First-principles data

According to r²SCAN, Ti2Se in Pnnm has an occupation n_3d per Ti atom of 3.1, a band center ε_3d − EF of occupied Ti states of -1.67 eV, an occupation n_4p per Se atom of 4.5 and a band center ε_4p − EF of occupied Se states of -5.74 eV.

According to r²SCAN, Pd₆Pt₂Sb in Immm has an occupation n_4d per Pd atom of 9.3, a band center ε_4d − EF of occupied Pd states of -2.66 eV, an occupation n_5d per Pt atom of 9.0, a band center ε_5d − EF of occupied Pt states of -2.96 eV, an occupation n_5s per Sb atom of 1.5 and a band center ε_5s − EF of occupied Sb states of -10.27 eV.

At the r2SCAN+rVV10 level, KCe₂AgSe₄ in Cmcm shows an occupation n_3p per K atom of 6.0, a DOS-weighted average of E − E_VBM over occupied K 3p states of -14.22 eV, an occupation n_4d per Ag atom of 9.8, a DOS-weighted average of E − E_VBM over occupied Ag 4d states of -4.57 eV, an occupation n_5d per Ce atom of 1.8 and an occupation n_4f per Ce atom of 1.2.

At the r²SCAN level, Ta₂Co₃Zn₂ in R-3m shows an occupation n_5d per Ta atom of 4.2, a band center ε_5d − EF of occupied Ta states of -2.89 eV, an occupation n_3d per Co atom of 7.9, a band center ε_3d − EF of occupied Co states of -2.11 eV, an occupation n_3d per Zn atom of 9.9 and a band center ε_3d − EF of occupied Zn states of -7.30 eV.

At the r²SCAN level, La₃NiN in Pnma shows an occupation n_5d per La atom of 2.0, a band center ε_5d − EF of occupied La states of -1.74 eV, an occupation n_4f per La atom of 0.2, a band center ε_4f − EF of occupied La states of -1.78 eV, an occupation n_3d per Ni atom of 8.8 and a band center ε_3d − EF of occupied Ni states of -1.86 eV.

At the r²SCAN level, TiTaAlC in P-3m1 shows an occupation n_3d per Ti atom of 2.8, a band center ε_3d − EF of occupied Ti states of -2.26 eV, an occupation n_5d per Ta atom of 3.9, a band center ε_5d − EF of occupied Ta states of -3.50 eV, an occupation n_3p per Al atom of 2.3 and a band center ε_3p − EF of occupied Al states of -3.00 eV.

At the r2SCAN+rVV10 level, CsUSe₂ in R-3m shows an occupation n_5p per Cs atom of 6.0, a band center ε_5p − EF of occupied Cs states of -10.26 eV, an occupation n_6d per U atom of 2.0, an occupation n_5f per U atom of 3.1, a band center ε_5f − EF of occupied U states of -0.66 eV and an occupation n_4p per Se atom of 4.7.

According to r²SCAN, SrRh₄Sb₁₂ in Im-3 has an occupation n_4d per Rh atom of 8.4, a band center ε_4d − EF of occupied Rh states of -3.46 eV, an occupation n_5s per Sb atom of 1.7, a band center ε_5s − EF of occupied Sb states of -10.02 eV, an occupation n_5p per Sb atom of 3.3 and a band center ε_5p − EF of occupied Sb states of -3.80 eV.